First-principles data

BEEF-vdW run on C14H20AuF12N2O2 (P2/c) (remark: doubtful: it includes the strain energy of another functional's geometry) finished: formation energy = -0.64 eV/atom
M06-2X run on InGaTeS (R3m), Cm ordered phase, 100% dissimilar pairs finished: computed band gap = 3.63 eV
LDA run on ZnS (P3m1), (10-10)-plane biaxial strain: +2% finished: mean electron effective mass = 0.15 m_e; vs experimental value: unstrained ZnS (hexagonal (C6v)): electron mass 0.28 m_e (single crystal)
rSCAN run on Al2SSe2 (I41md), -3.6% uniaxial strain along [110], other dimensions held finished: hole mass (harmonic mean over directions) = 0.620 m_e